Computed values

| Formula | Theory | Remark | Result |
|---|---|---|---|
| monoclinic Cu₂SiS₃(010) on hexagonal MoTe₂(0001), fit 2 | r²SCAN+rVV10 with HSE06 band edges | - | valence band offset (Cu₂SiS₃ relative to MoTe₂) -0.925 eV; conduction band offset (Cu₂SiS₃ relative to MoTe₂) 0.373 eV |
| Fm-3m NiSi2(110) on Pm-3m KMgF3(100) | r²SCAN+rVV10 with HSE06 band edges | this method failed a lab check: a barrier's change between two metals on one substrate | n-type barrier height 4.85 eV; p-type barrier height 4.95 eV |